DFT results

MoCl5 adsorbed on a full inhibitor layer of butyl(dimethylamino)dimethylsilane (bound by SiMe2(nBu)(NMe2) + H* → SiC6H15* + C2H7N; 2.1 per nm²), less one molecule per cell, on amorphous SiO2 film surface with an areal OH density of 4.1/nm² (1.45 nm² supercell) was studied in transition-state theory on optB88-vdW//r²SCAN+rVV10 (remark: not checked against measurements; one patch of a glass that a learned potential made; the slab has a lower form; with estimated vibrations), where its Arrhenius activation energy of molecular desorption at 400 °C equals 0.76 eV, its log10(k_des/s⁻¹) for molecular desorption at 250 °C equals 9.2, its log10(k_des/s⁻¹) for molecular desorption at 400 °C equals 10.8 and its log10(k_des/s⁻¹) for molecular desorption at 550 °C equals 11.9.